Calculated properties

crystal, space group, system, method, result
Hf3Ru4Al, Pmmm, -, HSE06, volume 15.9 Å³ per atom
infinite-layer CuCaO2, -, "Sn replacing Cu, 25% Sn", r²SCAN+SOC, density of states within about 0.4 eV of the Fermi level 0.212 states/eV per atom
Ag3FrS2, "P-3m1, trigonal", "Cl replacing S, 1 in 12", r2SCAN, lattice constant a 5.914 Å; lattice constant c 6.481 Å; mean distance from the doped site to its 3 nearest neighbours 2.835 Å; change in volume per atom 0.989 %
In3Rh2Ir, "Cmmm, orthorhombic", "(010) facet, 13.1 Å film", PBEsol, density of states within about 0.2 eV of the Fermi level 0.530 states/eV per atom